{"compound": "K2CuAsCl6", "space_group": "C2", "method": "r2SCAN+rVV10", "electron DOS mass mde [m₀]": 0.59, "conduction-band effective DOS at room temperature [per cm³]": 1.1e+19, "energy separation to the next conduction band [eV]": 1.44, "hole effective mass mh* [m₀]": 1.3, "hole DOS effective mass [m₀]": 1.3, "valence band effective density of states Nv at room temperature [per cm³]": 3.5e+19}
{"compound": "Ca5As3F", "space_group": "I4/mcm", "method": "r²SCAN", "bulk/shear modulus ratio": 1.57, "longitudinal wave velocity [km/s]": 5.21, "vt [km/s]": 3.06, "average sound speed v_avg [km/s]": 3.39, "Debye temperature TD [K]": 351, "lower limit of lattice thermal conductivity [W m-1 K-1]": 0.76}
{"compound": "ScH₆P₃O₁₂", "space_group": "#161", "method": "r2SCAN shifted to the HSE06 gap", "RI at 589 nm (polarization ⊥ c)": 1.51, "refractive index for 589 nm light polarised parallel to the c-axis": 1.55}
{"compound": "PuFeRa₂O₆", "space_group": "#225", "method": "r2SCAN+U", "calculated Eg (direct) [eV]": 0.95, "calculated Eg (with SOC) [eV]": 0.88}
{"compound": "Cr₂GaScO₆", "space_group": "#146", "method": "r2SCAN+U", "bulk modulus [GPa]": 221}
{"compound": "NbTi₂Te", "space_group": "#123", "method": "r²SCAN", "electronic density of states N(EF) with SO coupling [per eV per atom]": 0.67}
{"compound": "BaSr3Sn4O12", "space_group": "Pm", "method": "r²SCAN", "C11 [GPa]": 277, "C12 [GPa]": 119, "C13 [GPa]": 101, "C22 [GPa]": 264, "C23 [GPa]": 93.6, "C33 [GPa]": 278}
{"compound": "Ca(NH2SO3)2·4H2O", "space_group": "C2/c", "method": "HSE06", "calculated Eg (direct) [eV]": 6.82, "calculated Eg (with SOC) [eV]": 6.77}
{"compound": "InTl₃Rb₂Br₆", "space_group": "#12", "method": "r2SCAN+rVV10", "me* along b [m₀]": 0.32, "conduction-band effective mass along c [m₀]": 0.32, "me* (⊥ bc) [m₀]": 2.9}
{"compound": "PF₅", "space_group": "#194", "method": "r2SCAN+rVV10", "in-plane (ab) hole effective mass [m₀]": 19, "effective hole mass along the crystallographic c axis [m₀]": 8.8}
{"compound": "V₂Nb₄C₃As₃", "space_group": "#15", "method": "r²SCAN", "enthalpy of formation [eV per atom]": -0.69}
{"compound": "Cu₂TlCs₃Br₈", "space_group": "#164", "method": "r2SCAN+rVV10 shifted to the HSE06 gap", "RI at 589 nm (polarization ⊥ c)": 0.39, "refractive index for 589 nm light polarised parallel to the c-axis": 0.31}
{"compound": "BiAu₆PtBa₂", "space_group": "#12", "method": "r²SCAN", "mean atomic volume [Å³/atom]": 26.3}
{"compound": "Th3Tl5", "space_group": "Cmcm", "method": "r²SCAN", "real part of the relative permittivity at 633 nm": -2.3, "dielectric loss factor ε″ at 633 nm wavelength": 26}
{"compound": "YbPSe₄", "space_group": "#2", "method": "r2SCAN+rVV10", "modulus of the Yb atomic spin moment with SO coupling [μ_B]": 0.52}
{"compound": "ZnCoFe₁₄", "space_group": "#65", "method": "r²SCAN", "worst-axis ρ0λ [×10⁻¹⁶ Ω m²]": 12.5, "transport spin polarization Pt [%]": 63}